Computed values

r2SCAN gives CoBe₁₂ [I4/mmm] an elastic tensor component C11 of 348 GPa, an elastic tensor component C12 of 24.4 GPa, an elastic tensor component C13 of 28.3 GPa, an elastic tensor component C33 of 335 GPa, an elastic tensor component C44 of 93.8 GPa and an elastic tensor component C66 of 113 GPa.

r²SCAN+rVV10 predicts that ZrTeS [P3m1] has an elastic tensor component C11 of 101 GPa, an elastic tensor component C12 of 23.7 GPa, an elastic tensor component C13 of 9.4 GPa, an elastic tensor component C33 of 35.4 GPa, an elastic tensor component C44 of 10.3 GPa and an elastic tensor component C14 of -3.1 GPa.

r²SCAN+U predicts that Rb₂LiVCl₆ [C2/m] has an elastic tensor component C44 of 5.9 GPa, an elastic tensor component C55 of 6.7 GPa, an elastic tensor component C66 of 12.7 GPa, an elastic tensor component C15 of 1.1 GPa, an elastic tensor component C25 of -0.8 GPa and an elastic tensor component C35 of -0.7 GPa.

r²SCAN+rVV10 predicts that ZrSnSe₃ [C2/m] has an elastic tensor component C46 of -5.3 GPa.